Computed values

4H-SiC (P63mc), B on C's site next to interstitial H, 4H polytype, charge -1, spin 1/2, on the quasi-cubic site of C, about Cs symmetry, nucleus: C with 4 Si at 1.87 to 1.89 Å, 3.44 Å from the atom with the most spin | HSE06 hybrid DFT (remark: this charge is never the stable one) | A_iso(¹³C) 33.7 MHz | dipolar ¹³C hyperfine coupling constant T (A∥ = a_iso + 2T) 2.24 MHz | net spin within the atom's Voronoi cell 0.025 electrons | local s-channel spin population (PAW-sphere projection) 0.005 electrons | site-projected net spin of p character (PAW sphere) 0.012 electrons